When a single Cr atom adsorbed on Cu(111) is calculated with r2SCAN+rVV10 (remark: this method missed its lab check on metal adatoms), the adsorption energy from the free atom (negative if bound) is -2.407 eV.
We ran GGA-PBEsol on an isolated Mo adatom on Al(111) whose top layer contains Ag at a fraction of 1/4 (remark: the same calculation in r2SCAN+rVV10 missed its lab check on metal adatoms; the adatom is metastable, as it's lower once it enters or rearranges the surface; functionals disagree on its spin; the added element's arrangement is assumed) and found that its adsorption energy from the free atom (negative if bound) is -3.156 eV.
We ran RPBE on a single Ti adatom on Ta(100) (remark: the same calculation in r2SCAN+rVV10 missed its lab check on metal adatoms) and found that its adsorption energy from the free atom (negative if bound) is -4.386 eV.
We ran GGA-PBEsol on one Ag adatom on strained Rh(111) (ε_xx = ε_yy = +3%) (remark: the same calculation in r2SCAN+rVV10 missed its lab check on metal adatoms) and found that its adsorption energy from the free atom (negative if bound) is -2.824 eV.